Simulation summary

| Compound | Symmetry | System | Method | Remark | 0 K emission peak width (FWHM) for capture of a VBM hole by the -1 charge state [eV] |
|---|---|---|---|---|---|
| 4H-silicon carbide | P63mc, No. 186 | C(Si)-Cl(C), C_h–Si_k site pair, total magnetization 1 μ_B (q = 0) and 0 μ_B (q = -1) | r²SCAN | the same atoms are lower as another defect; depends on the cell's size; such values missed their lab check | 0.47 |